Calculated properties

Sc5Bi4Se, (001) film, about 15 Å thick (on the ordered crystal's own axes), with In for the outermost Bi | hybrid DFT (HSE06) | calculated band-gap energy 0.0 eV
rhombohedral Zr$_{4}$C$_{3}$P (R$\bar{3}$m) | vdW-DF-cx | calculated band-gap energy 0.0 eV
monoclinic SnTiHf$_{2}$S$_{6}$Se$_{2}$ (Cm) | HSE06+D3(BJ) (remark: doubtful) | calculated band-gap energy 0.4 eV
orthorhombic CaBa$_{2}$S$_{3}$ (Immm) | GW (G₀W₀@r²SCAN) | calculated band-gap energy 3.7 eV
(10$\bar{1}$0) hexagonal GaCoZr surface (P$\bar{6}$2m), 13.9 Å film | DFT (r2SCAN) | calculated band-gap energy 0.0 eV
(010) orthorhombic CuNiLaCa surface (Amm2), 7.9 Å film | HSEsol | calculated band-gap energy 0.0 eV
monoclinic ordered HgAl$_{0.5}$Ga$_{1.5}$Se$_{2}$Te$_{2}$ (C2) | hybrid DFT (HSE06) | calculated band-gap energy 1.5 eV
(001) orthorhombic CuHf$_{2}$Si$_{4}$ surface (Cmcm), 9.1 Å film | hybrid DFT (HSE06) | calculated band-gap energy 0.0 eV
Bi2Te2Se (P21/m) | SG4 | calculated band-gap energy 0.4 eV; vs experimental value: Bi2Te2Se (R-3m): band gap = 0.3 eV (n-type)
(001) tetragonal Rh$_{3}$Ti$_{2}$ surface (I4/mmm), 7.5 Å film | hybrid DFT (HSE06) | calculated band-gap energy 0.0 eV
tetragonal AlNiHf$_{4}$ (P4/mcc) | hybrid DFT (HSE06) | calculated band-gap energy 0.0 eV
tetragonal ordered In$_{0.5}$Ga$_{0.25}$Al$_{0.25}$Te (I$\bar{4}$2m) | HISS | calculated band-gap energy 0.3 eV
Au3In2Sb (Cmcm), (010) surface, 3.7 Å film | DFT (PBEsol) | calculated band-gap energy 0.0 eV
(010) monoclinic CuHf$_{2}$Ge surface (P2$_{1}$/m), 11.2 Å film | HSEsol | calculated band-gap energy 0.0 eV
Co3Ag2Cu2 (I4mm), (100) surface, 5.3 Å film | hybrid DFT (HSE06) | calculated band-gap energy 0.0 eV
rhombohedral MnKF$_{6}$ (R$\bar{3}$m) | hybrid DFT (HSE06) | calculated band-gap energy 0.0 eV